Calculated properties

Compound	Space group	System	Theory	Remark	Result
La5Sb3	P63/mcm	Bi replacing Sb (Bi_Sb), 1 out of 12	WC	doubtful: it includes the strain energy of another functional's geometry	ΔE_sub 0.5 eV
AlAsO4	P21	(100) surface, 13.3 Å film	AM05	doubtful: it includes the strain energy of another functional's geometry	surface energy per unit area 1.7 J/m2
TaSn3S2Se6	P3m1	-	DFT-r2SCAN	-	DOS within ~0.4 eV of E_F 0.206 states/eV per atom
Au6AgIn2	P42/mnm	-	DFT-PBEsol	without LO-TO splitting	ω_max(Γ) 148 cm^-1
Sc2Ir5B2Si	P4/mbm	neutral Sc-on-Ir antisite (4-fold site), 40-atom cell, from the pure elements	DFT (LDA)	doubtful: it includes the strain energy of another functional's geometry	defect formation energy 1.3 eV
SrCu3Ge2	C2/m	-	DFT-PBEsol	-	DOS within ~0.4 eV of E_F 0.402 states/eV per atom; G_Hill 36.75 GPa; VRH Young's modulus 95.67 GPa; Poisson's ratio (Hill) 0.302; longitudinal wave velocity of the polycrystalline aggregate 4.362 km/s; transverse sound velocity v_t of the polycrystalline aggregate 2.324 km/s
NiAs-type IrSn	P63/mmc	Zr replacing Sn (Zr_Sn), Zr doping level: 4.17%	DFT-r2SCAN	-	a-axis lattice constant 3.993 Å; c lattice constant 5.634 Å; mean dopant–neighbour distance over the 6 closest atoms 2.722 Å; volume change per atom 0.202 %
BaAu2Ga2	I4/mmm	-	DFT-PBEsol	-	DOS within ~0.2 eV of E_F 0.570 states/eV per atom; G_Hill 19.39 GPa; VRH Young's modulus 53.34 GPa; elastic tensor component C11 113.6 GPa; elastic tensor component C12 39.64 GPa; elastic tensor component C13 61.88 GPa
CoPt2Ni3	Cm	-	EAM (force field)	-	G_Hill 59.93 GPa; VRH Young's modulus 163.5 GPa; Poisson's ratio (Hill) 0.364; longitudinal wave velocity of the polycrystalline aggregate 4.396 km/s; transverse sound velocity v_t of the polycrystalline aggregate 2.033 km/s; elastic-constant Debye temperature T_D 298.4 K
Sr3BiO6	R-3	-	TASK	-	DOS within ~0.4 eV of E_F 0.964 states/eV per atom
Cd3SnSe4	I-42m	(100) slab, 12.5 Å thick	DFT-HSE06	-	surface energy per unit area 0.5 J/m2
TiNb5Al2C4	P3m1	Sn replacing Nb (Sn_Nb) (site 2 of 5), 1 out of 20	DFT-PBEsol	-	ΔE_sub 3.9 eV
TaSn3SSe7	Pm	-	r²SCAN+D3(BJ)-ATM	-	DOS within ~0.4 eV of E_F 0.181 states/eV per atom
Ga5AlP5As	P3m1	-	PBEsol+D3	-	theoretical maximum gap around the Fermi energy 1.072 eV; theoretical energy separation between the highest filled and lowest empty states 1.072 eV
Sc6FeZn5	C2/m	Lu replacing Sc (Lu_Sc) (next to 1 Fe, 6 Sc and 7 Zn), 1 out of 12	r²SCAN+rVV10+SOC	-	DOS within ~0.4 eV of E_F 0.604 states/eV per atom
Li2O	Pnma	Fe substituting for Li (3-fold site), 1 in 16	PBEsol+SOC	-	total spin moment m_s of the cell 2.998 μ_B; maximum site-projected spin moment 2.726 μ_B; maximum absolute site-resolved orbital moment m_orb 0.172 μ_B